First-principles data

When hexagonal Ni2AgSn (#194) is calculated with DFT (LDA), the density of states within about 0.2 eV of the Fermi level is 0.608 states/eV per atom.

When monoclinic Ta2Nb2Pt (#8) (+2.4% uniaxial strain along [010]) is calculated with HISS, the density of states within about 0.2 eV of the Fermi level is 0.570 states/eV per atom, the energy relative to the unstrained cell is 5.012 meV/atom and the uniaxial stress, positive in tension is 4.135 GPa.

We ran HSE03 on ScTi4Cu (P4/mmm) and found that its density of states within about 0.2 eV of the Fermi level is 0.495 states/eV per atom.

When orthorhombic Cu2In (#63) (+1.5% biaxial strain in the (001) plane, other dimensions held) is calculated with DFT-PBEsol, the density of states within about 0.2 eV of the Fermi level is 0.283 states/eV per atom, the energy relative to the unstrained cell is 3.695 meV/atom and the mean in-plane stress, positive in tension is 2.594 GPa.

When rhombohedral MoV2C2 (#166) is calculated with DFT (r2SCAN), the density of states within about 0.2 eV of the Fermi level is 0.715 states/eV per atom, the Drude plasma energy (mean over directions) is 5.583 eV, the Drude plasma energy (in the basal plane) is 5.468 eV, the Drude plasma energy (along c) is 5.807 eV, the resistivity times mean free path, ρλ (mean over directions) is 6.838 10⁻¹⁶ Ω m² and the resistivity times mean free path, ρλ (in the basal plane) is 7.041 10⁻¹⁶ Ω m².

We ran DFT-PBEsol on monoclinic AgAl4 (#12) and found that its density of states within about 0.2 eV of the Fermi level is 0.349 states/eV per atom, its Drude plasma energy (mean over directions) is 9.011 eV and its resistivity times mean free path, ρλ (mean over directions) is 7.665 10⁻¹⁶ Ω m².

We ran hybrid DFT (HSE06) on monoclinic Ti2V3C4 (#12) (at 8 GPa) and found that its density of states within about 0.2 eV of the Fermi level is 0.290 states/eV per atom.

We ran DFT-PBEsol on tetragonal MgTaRu2 (#123) and found that its density of states within about 0.2 eV of the Fermi level is 0.564 states/eV per atom, its mean Fermi velocity is 4.638 10⁵ m/s, its shear modulus (Hill average) is 93.64 GPa, its Young's modulus (Hill average) is 240.0 GPa, its elastic constant C11 is 364.4 GPa and its elastic constant C12 is 136.3 GPa.

When rhombohedral Hf2AuC (#160) (on the lattice of Nb2AuC) is calculated with DFT (r2SCAN), the density of states within about 0.2 eV of the Fermi level is 0.792 states/eV per atom, the mean Fermi velocity is 3.221 10⁵ m/s, the Drude plasma energy (mean over directions) is 4.830 eV, the Drude plasma energy (in the basal plane) is 5.511 eV, the Drude plasma energy (along c) is 3.039 eV and the resistivity times mean free path, ρλ (mean over directions) is 9.331 10⁻¹⁶ Ω m².

We ran rev-vdW-DF2 on Zr3RhGa5 (P-62m) and found that its density of states within about 0.2 eV of the Fermi level is 0.391 states/eV per atom.

We ran r2SCAN+D3(BJ) on hexagonal LaAgAs (#194) and found that its density of states within about 0.2 eV of the Fermi level is 0.865 states/eV per atom.

We ran DFT (r2SCAN) on rhombohedral Zr3C2 (#167) and found that its density of states within about 0.2 eV of the Fermi level is 0.540 states/eV per atom.

We ran DFT (r2SCAN) on tetragonal Ta3Si (#139) and found that its density of states within about 0.2 eV of the Fermi level is 0.873 states/eV per atom, its Drude plasma energy (mean over directions) is 4.912 eV, its Drude plasma energy (in the basal plane) is 5.441 eV, its Drude plasma energy (along c) is 3.632 eV, its resistivity times mean free path, ρλ (mean over directions) is 10.43 10⁻¹⁶ Ω m² and its resistivity times mean free path, ρλ (in the basal plane) is 9.082 10⁻¹⁶ Ω m².

We ran DFT (r2SCAN) on Ti2AlC MAX phase and found that its density of states within about 0.2 eV of the Fermi level is 0.333 states/eV per atom.

We ran DFT-PBEsol on TaMo5 (P2/m) (-2% uniaxial strain along [100]) (remark: doubtful: it relaxed to a cell whose proportions differ from the given one's by over 8%) and found that its density of states within about 0.2 eV of the Fermi level is 0.504 states/eV per atom, its energy relative to the unstrained cell is 6.090 meV/atom and its uniaxial stress, positive in tension is -6.231 GPa.

We ran vdW-DF3-opt2 on CoInSi (P21/m) (+3% biaxial strain in the (010) plane) and found that its density of states within about 0.2 eV of the Fermi level is 0.533 states/eV per atom.